First-principles data

When Ir in place of one Cu atom 3.5 Å below the Al-terminated θ-CuAl2(001) surface is calculated with RPBE on rescaled rev-vdW-DF2 geometries (remark: the same calculation in rev-vdW-DF2 missed its lab check on pure metals), the substitution energy (Ir taken from solid Ir, Cu returned to solid Cu) is -1.78 eV. When tin on the selenium site in α-As2Se3 (on the 4e site with 2 As neighbours at a mean 2.41 Å) is calculated with G₀W₀@r2SCAN + r2SCAN+rVV10 relaxation energies (remark: a charge may not be stable; not converged with the cell's size; not checked against measurements), the transition level above valence band (+2/+1) is 0.87 eV, the transition level above valence band (+1/0) is 0.75 eV, the transition level above valence band (0/-1) is 1.78 eV and the transition level above valence band (-1/-2) is 1.85 eV. We ran B3LYP-D4/C-PCM on the first intermediate in the aqueous cleavage of the Si-O bond of SiF3-OSi(OH)2F (a cluster model of SiO2) by H3PO4 (3 further explicit waters, etchant at 1 mol/L, associative path; at this point: adduct) and found that its Si-O distance (bond to the leaving group) is 1.644 Å. We ran transition-state theory on optB88-vdW//r2SCAN+rVV10 on the reaction Hf(NMe2)4 → Hf(NMe2)3* + NMe2* (Hf(NMe2)4 = tetrakis(dimethylamido)hafnium) at a full inhibitor layer of benzotriazole (bound by benzotriazole → C6H4N3* + ½ H2; 4.7 per nm²) on clean Cu(111) (1.48 nm² cell, gas at 10 Pa) (remark: not checked against measurements; a surface atom is drawn up, over an unknown barrier; from a constrained structure, not a true saddle; with estimated vibrations) and found that its Arrhenius activation energy of the reaction from the adsorbed state (250 °C) is 3.49 eV, its log10 of the rate constant of the reaction from the adsorbed state in s⁻¹ (250 °C) is -23.7 and its log10 of the reaction probability per collision (250 °C) is -35.4. We ran LC-ωPBE-D3(BJ)/SMD//B3LYP-D4 with no outer waters on the displacement of 2 H2O from aqueous [Ga(H2O)6]³⁺ by one C3H2O4²⁻ ion to form [Ga(C3H2O4)(H2O)4]⁺ (ligand, in any protonation state: malonate) (remark: the same calculation in ωB97M-V/SMD missed its lab check; the method's mean absolute error on like measurements is 8.8 log units) and found that its log10 of the binding constant at 25 °C is 25.3. When a nitrogen-on-aluminum antisite defect in wurtzite AlN (space group P63mc, no. 186) (charge -2, spin 1, about Cs symmetry, nucleus: Al with 4 N at 1.88 to 1.89 Å, 4.47 Å from the atom with the most spin, mean of 2 alike) is calculated with HSE (remark: the isotropic part lacks core polarization), the principal ²⁷Al hyperfine value (smallest in size) is 2.04 MHz, the principal ²⁷Al hyperfine value (middle in size) is 2.10 MHz and the principal ²⁷Al hyperfine value (largest in size) is 3.20 MHz. We ran ωB97M-V/SMD//B3LYP-D4 with 12 explicit outer waters on aqueous [BF(OH)3]⁻ (tetrahedral, singlet) and found that its total intrinsic atomic orbital charge on the outer waters is -0.27 e. When YPdSn (space group Pnma, no. 62) (r2SCAN structure, axes b < a < c) is calculated with HSE06 + Boltzmann transport with a constant mean free path (remark: not checked against measurements), the transverse orbital magnetoresistance Δρ/ρ (averaged over three axes, with field times mean free path at 100 T nm) is 2.4 %, the transverse orbital magnetoresistance Δρ/ρ (averaged over three axes, with field times mean free path at 1000 T nm) is 46 %, the longitudinal orbital magnetoresistance Δρ/ρ (averaged over three axes, with field times mean free path at 100 T nm) is 1.4 % and the longitudinal orbital magnetoresistance Δρ/ρ (averaged over three axes, with field times mean free path at 1000 T nm) is 25 %. When SiCl3I* dissociation to SiCl2I* + Cl* over Si-terminated TiSi(210) (lattice constants b < c < a) is calculated with harmonic transition-state theory on RPBE//rev-vdW-DF2 (remark: DFT didn't follow the whole path), the log10 of the forward rate constant in s⁻¹ (200 °C) is 6.9, the log10 of the forward rate constant in s⁻¹ (300 °C) is 7.9, the log10 of the forward rate constant in s⁻¹ (400 °C) is 8.6, the log10 of the backward rate constant in s⁻¹ (300 °C, per site at unit coverages) is -3.5 and the log10 of the reaction probability per collision from the gas (300 °C) is -9.3. We ran rev-vdW-DF2//r2SCAN+rVV10 on MoO2Cl2 adsorbed on a full inhibitor layer of tris(dimethylamino)(methyl)silane (bound by SiMe(NMe2)3 + H* → SiC5H15N2* + C2H7N; 1.8 per nm²) on OH-terminated amorphous Al2O3 (7.2 OH nm⁻²) (1.11 nm² cell) (remark: not checked against measurements; one patch of a glass that a learned potential made; the slab has a lower form) and found that its molecular adsorption energy (negative if bound) is -1.04 eV. We ran rev-vdW-DF2 on a parallel bilayer of PtSe2 on ZrS2 midway between AbC AbC and AbC BcA stacking (sites lettered from the bottom, anions in capitals, strained to a common lattice) (remark: not checked against measurements; sensitive to the choice of valence shells) and found that its energy relative to AbC AbC stacking is 30.26 meV per unit cell and its interlayer spacing between the facing atomic planes is 3.075 Å. When a hydrogen interstitial defect in zinc-blende SiGe (an ordered alloy, charge 0, spin 1/2, about C3v symmetry, nucleus: Ge with 4 Si at 2.41 to 2.75 Å, with the most spin) is calculated with r2SCAN on HSE06 geometries (remark: this charge is never the stable one; probably depends on the cell's size; sensitive to the k-mesh; the isotropic part lacks core polarization), the isotropic ⁷³Ge hyperfine coupling a is -40.5 MHz and the axial ⁷³Ge hyperfine coupling b (A∥ = a + 2b) is -7.61 MHz. We ran r²SCAN on an ordered alloy with B on 1 of 16 Si sites in Si (space group Fd-3m) (neutral Si15B cell of symmetry F-43m, in tension along [111], other stresses relaxed) and found that its true tensile stress (at 15% tensile strain) is 20.9 GPa, its true tensile stress (at 16.2% tensile strain) is 21.0 GPa, its true tensile stress (at 17.5% tensile strain) is 21.0 GPa, its true tensile stress (at 18.8% tensile strain) is 20.5 GPa and its true tensile stress (at 20% tensile strain) is 19.9 GPa. We ran ωB97M-V/SMD//B3LYP-D4 on the aqueous GeCl3-OGeH3 + H3PO4 reaction (Ge–O cleavage, GeO2 cluster model) (3 further explicit waters, etchant at 1 mol/L, associative path) (remark: this method missed its lab check) and found that its Gibbs energy of the product complex relative to the separated reactants (25 °C) is 31.1 kJ/mol. When CHCC(O)CCHCHC adsorbed on Ir(111) is calculated with RPBE//rev-vdW-DF2 (remark: the same calculation in rev-vdW-DF2 missed its lab check), the formation energy (against CH4(g), H2O(g) and H2(g)) is 10.15 eV. We ran PBE0-D3(BJ)//ωB97X-D3(BJ) on the gas-phase dissociative ionization e⁻ + InMe2(NCO) → InMe(NCO)⁺ + CH3 + 2 e⁻ (remark: not checked against measurements) and found that its thermochemical threshold energy at 0 K is 9.53 eV.